Computed values

Cr₂Al, thin film exposing the (110) face, roughly 8 angstroms thick
functional: r2SCAN meta-GGA
computed band gap: 0.00 eV

ordered Zr₀.₄Ti₀.₆N (space group No. 166), N-site O (next to 6 Ti), 20% O substitution
functional: r2SCAN meta-GGA
density of states within about 0.4 eV of the Fermi level: 0.445 states/eV per atom

Pb4Se3S, sheet
functional: DFT (PBE)
electron affinity: 3.16 eV

(112̄0) NbSiC₂ surface (space group No. 160), d_slab = 4.8 Å
functional: DFT-LDA
density of states within about 0.2 eV of the Fermi level: 0.278 states/eV per atom